DFT results

According to DFT-LDA, orthorhombic TiMnIrPt (Pmmm, #47) has a density of states within about 0.2 eV of the Fermi level of 0.806 states/eV per atom, a mean Fermi velocity of 4.050 10⁵ m/s, a spin polarisation near the Fermi level of -35.81 %, a largest spin moment on one atom of 2.028 μB and an orbital moment of the most magnetic element of 0.082 μB.
At the WC level, NiWO4 (P2/c) (+2% biaxial strain in the (010) plane) shows a magnetic moment of 0.33 μB per atom.
According to BLYP, YLuSi2O7 (C2) (remark: doubtful: it includes the strain energy of another functional's geometry) has a formation energy of -3.27 eV per atom.
At the DFT (PBEsol) level, tetragonal Ag$_{2}$FeCuP$_{2}$O$_{8}$ (P$\bar{4}$, #81) shows a magnetic moment of 0.36 μB per atom.
According to r2SCAN+rVV10, tetragonal GeSnO$_{2}$Br$_{2}$ (P4mm, #99) has a density of states within about 0.2 eV of the Fermi level of 0.495 states/eV per atom.
According to LDA (VWN), tetragonal SnGe$_{7}$C$_{2}$ (I$\bar{4}$m2, #119) (+1.5% strain applied along the [100] axis) (remark: doubtful) has a density of states within about 0.2 eV of the Fermi level of 0.168 states/eV per atom.
According to WC, orthorhombic Al$_{4}$PAs$_{3}$ (Amm2, #38) has a hole mass (harmonic mean over directions) of 0.249 m_e.
According to HSE06 hybrid DFT, hexagonal MnS$_{2}$ (P6$_{3}$mc, #186) (ferromagnetic alignment) has a largest spin moment on one atom of 3.381 μB. Experimentally, MnS2 (pyrite, Pa-3) has an ordered moment of 5 μB (for Mn).
According to PBEsol+SOC, monoclinic Cr$_{2}$TaNbC$_{4}$ (P2/m, #10) has a magnetic moment of 0.44 μB per atom.
At the vdW-DF-cx level, CdMoN2 (P63mc) (-1.5% uniaxial strain along [0001]) shows a density of states within about 0.2 eV of the Fermi level of 0.137 states/eV per atom.
According to DFT-LDA, monoclinic Cd$_{3}$AlGa$_{2}$Bi$_{3}$Te$_{3}$ (Cc, #9) has a calculated band gap of 0.00 eV.
According to r2SCAN meta-GGA, SrCu3InS4 (Ama2) has an electron effective mass of 0.24 electron masses.